Computed values

## Ga dangling bond (backed by three N) with added Cl near the interface of Al2O3 on Al0.25Ga0.75N(0001), depth 0.8 Å in the Al<sub>0.25</sub>Ga<sub>0.75</sub>N, Ga-polar (0001) face against Al<sub>2</sub>O<sub>3</sub>, interface 1
HSE results
remark: one site in one model; a lower structure may be missing; the passivant also bonds to other atoms; this method missed its lab check
transition level above valence band of Al0.25Ga0.75N (+2/0): 0.15 eV